Computed values

PBEsol predicts that Ba6ZnHg2In3 [Immm] has a bulk modulus of 27 GPa.
MACE-MPA-0 (machine-learned potential) predicts that tetragonal PtNi4Cu4 [I4/mmm] has a bulk modulus of 168 GPa.
SevenNet-0 (machine-learned potential) gives BaPdZn2 [Cmcm] (remark: doubtful: it relaxed to a cell whose proportions differ from the given one's by over 8%) a bulk modulus of 42 GPa.
PBEsol predicts that Cs3KRb2S6 [Imm2] has a bulk modulus of 15 GPa.
PET-MAD-S 1.6+D3(BJ) (machine-learned potential) predicts that monoclinic ordered Hf0.5Ti0.5S2 [C2/m] has a bulk modulus of 42 GPa.
SevenNet-0 (machine-learned potential) predicts that rhombohedral LaRh2CoGa4 [R-3m] has a bulk modulus of 109 GPa.
MACE-MPA-0 (machine-learned potential) gives cubic Ca3AlO [Pm-3m] a bulk modulus of 49 GPa.
SevenNet-l3i5 (machine-learned potential) predicts that Cd4As7P [P1] has a bulk modulus of 45 GPa.
PBEsol predicts that hexagonal Ca2Mg3Ir [P6_3/mmc] has a bulk modulus of 51 GPa.
MACE-MPA-0 (machine-learned potential) gives In4AlN5 [I-4m2] a bulk modulus of 128 GPa.
PBEsol gives rhombohedral Co3Zn [R-3m] a bulk modulus of 197 GPa.
PBEsol predicts that monoclinic In2BiSe [C2/m] has a bulk modulus of 54 GPa.